DFT results

At the N12-SX level, Be2CuGaTe4 (I-42m) shows a calculated max. energy gap near E_F of 1.620 eV and a calculated ε(lowest unoccupied) − ε(highest occupied) of 1.620 eV.

At the r²SCAN level, a neutral missing Ca atom (V_Ca) in CaRh3Sn2 (P6mm) (supercell size: 36 atoms) shows a density of states N(E) averaged over approximately E_F ± 0.4 eV of 0.530 states/eV per atom.

At the vdW-DF3-opt1 level, the (11-20) surface of Mn3Fe2Co2 (R-3m) (4.8 Å film) (remark: doubtful: it includes the strain energy of another functional's geometry) shows a surface energy σ of 3.4 J/m^2.

According to HSE06, the (010) surface of CaMg5Cu2 (Immm) (4.1 Å film) has a WF of 3.1 eV.

At the r²SCAN level, Ni replacing Co (Ni_Co) in TaRuCoAl (F-43m) (sublattice concentration 1/8) shows a density of states N(E) averaged over approximately E_F ± 0.4 eV of 0.377 states/eV per atom, an electron spin polarization in an energy window around E_F of 83.38 %, a net spin magnetisation per cell of 9 μ_B and a highest spin moment of any atom of 1.278 μ_B.

At the GGA-PBEsol level, a neutral Zn vacancy (next to 4 Ga and 8 Pd) in MgPd4Zn2Ga (P4/mmm) (32-atom cell) shows a density of states N(E) averaged over approximately E_F ± 0.4 eV of 0.274 states/eV per atom.

At the HSE06 level, a neutral O vacancy (next to 1 Fe) in Sr4FeSbO8 (Cmmm) (28-atom cell) (remark: not the ground state; doubtful) shows a calculated max. energy gap near E_F of 0.886 eV.

According to r²SCAN, P replacing S (P_S) (site 2 of 3) in Cu2CdSnS4 (Pmn2_1) (x_P = 6.25%) has a unit cell dimension a of 7.817 Å, a lattice parameter b of 6.734 Å, a cell parameter along the c axis of 6.449 Å, an average of the 4 shortest interatomic distances from the doping site of 2.355 Å and a ΔV/V (per-atom volumes) of 0.072 %.